DFT results

We ran MACE-MPA-0 (machine-learned potential) on ordered Sr₂SnTe₀.₅Se₂.₅ (C2/m, no. 12) and found that its softest optical mode frequency at q = 0 (negative if unstable) is 27.05 cm-1.
When Cd₃Se₂Te (P3m1, no. 156) (-1.5% biaxial strain in the (0001) plane) is calculated with HSE06, the softest optical mode frequency at q = 0 (negative if unstable) is 19.85 cm-1.
When Al₃As₂Sb (P3m1, no. 156) (+2% biaxial strain in the (0001) plane) is calculated with PBEsol, the softest optical mode frequency at q = 0 (negative if unstable) is 51.82 cm-1, the lattice thermal conductivity at 300 K, averaged over x, y and z is 32.56 W/m-K, the lattice thermal conductivity perpendicular to the c axis at 300 K is 37.19 W/m-K, the κL,c(300 K) is 23.30 W/m-K and the average lattice thermal conductivity of the isotopically pure crystal at 300 K is 32.92 W/m-K.
When NaLiSeO₄ (I4̄, no. 82) is calculated with PBEsol, the softest optical mode frequency at q = 0 (negative if unstable) is 116.5 cm-1.
We ran PET-OMat-S (machine-learned potential) on Sc₃Cu₃SiGe₂ (P6̄2m, no. 189) and found that its softest optical mode frequency at q = 0 (negative if unstable) is 112.9 cm-1.
We ran LDA on ordered Rb₀.₅K₂.₅P (P3m1, no. 156) (+1.5% biaxial strain in the (0001) plane) and found that its softest optical mode frequency at q = 0 (negative if unstable) is 51.29 cm-1.
We ran HSE06 on ordered Cd₀.₅Hg₀.₅S (P4̄m2, no. 115) (at 4 GPa) and found that its softest optical mode frequency at q = 0 (negative if unstable) is 21.55 cm-1.
When ordered Cs₀.₂₅K₀.₂₅Rb₀.₅MgP (I4mm, no. 107) (+1% biaxial strain in the (100) plane) is calculated with r2SCAN, the softest optical mode frequency at q = 0 (negative if unstable) is 61.24 cm-1, the one-third of the trace of the high-frequency dielectric tensor is 5.523 and the orientationally averaged refractive index in the long-wavelength limit is 2.350.
We ran PBEsol on Sr₂AuBiO₆ (C2/m, no. 12) (+1.6% biaxial strain in the (010) plane) and found that its softest optical mode frequency at q = 0 (negative if unstable) is 75.03 cm-1, its one-third of the trace of the high-frequency dielectric tensor is 5.511 and its orientationally averaged refractive index in the long-wavelength limit is 2.348.
When BiSbO₃ (Pna2₁, no. 33) is calculated with PBEsol, the softest optical mode frequency at q = 0 (negative if unstable) is 33.25 cm-1, the one-third of the trace of the high-frequency dielectric tensor is 5.700 and the orientationally averaged refractive index in the long-wavelength limit is 2.388.
When Ga3BP4 (P-4m2) (+2.25% biaxial strain in the (001) plane, other dimensions held) is calculated with PBEsol, the softest optical mode frequency at q = 0 (negative if unstable) is 90.14 cm-1.
When Nb2GaC MAX phase (P63/mmc) (-1.5% biaxial strain in the (0001) plane) is calculated with PBEsol, the softest optical mode frequency at q = 0 (negative if unstable) is 82.54 cm-1.
When HfNbTi₂C₄ (P2/m, no. 10) is calculated with PBEsol, the softest optical mode frequency at q = 0 (negative if unstable) is 168.2 cm-1, the electron-phonon coupling constant λ is 0.405 and the conduction-electron mean free path at 300 K is 8.427 nm.
We ran PET-OMAD-S (machine-learned potential) on β-Si₃N₄ (P6₃/m, no. 176) (+1.12% shear strain between [0001] and [11-20]) and found that its softest optical mode frequency at q = 0 (negative if unstable) is 171.9 cm-1.
We ran PET-OMAD-S (machine-learned potential) on AlZrTa (Cmme, no. 67) and found that its softest optical mode frequency at q = 0 (negative if unstable) is 38.26 cm-1.
We ran HSE06 on ZnSe (R3m, no. 160) (+1% biaxial strain in the (0001) plane) and found that its softest optical mode frequency at q = 0 (negative if unstable) is 44.86 cm-1.
We ran PBEsol on Mg₂ZnSTe₂ (Imm2, no. 44) and found that its softest optical mode frequency at q = 0 (negative if unstable) is 43.64 cm-1, its one-third of the trace of the high-frequency dielectric tensor is 6.110 and its orientationally averaged refractive index in the long-wavelength limit is 2.472.
We ran r²SCAN+D3(BJ) on TiBr₂Cl (P1, no. 1) and found that its softest optical mode frequency at q = 0 (negative if unstable) is 56.98 cm-1.
We ran HSE06 on HfZrGa (P6₃/mmc, no. 194) and found that its softest optical mode frequency at q = 0 (negative if unstable) is 79.34 cm-1.
When In₂Ga₃NAs₄ (R3m, no. 160) (+3% biaxial strain in the (0001) plane, other dimensions held) is calculated with r2SCAN, the softest optical mode frequency at q = 0 (negative if unstable) is 38.04 cm-1.
When CrPb₄ (Im3̄m, no. 229) is calculated with MACE-MPA-0 (machine-learned potential) (remark: not the ground state), the softest optical mode frequency at q = 0 (negative if unstable) is -31.30 cm-1.
When pyrite-type SnO2 (Pa-3) (+2.25% shear strain between [110] and [001]) is calculated with r2SCAN, the softest optical mode frequency at q = 0 (negative if unstable) is 103.3 cm-1.
When AuCu₄In (F4̄3m, no. 216) is calculated with HSE06, the softest optical mode frequency at q = 0 (negative if unstable) is 64.06 cm-1.
We ran CHGNet 0.3.0 (machine-learned potential) on CdZn4Se4Te (R3m) (at 0.5 GPa) and found that its softest optical mode frequency at q = 0 (negative if unstable) is 14.48 cm-1.